Formula, Symmetry, Case, Method, Median mean free path (MFP) of heat-conducting phonons [nm], Thermal-conductivity-weighted median phonon group velocity [km s⁻¹], Median lifetime of heat-carrying phonons [ps]
Ba3HfSn2O9, P-3m1, at 600 K, DFT-r2SCAN, 17, 3.0, 4.9
FeAlTiO5, Cmc21, at 600 K, r2SCAN+U, 35, 4.4, 5.1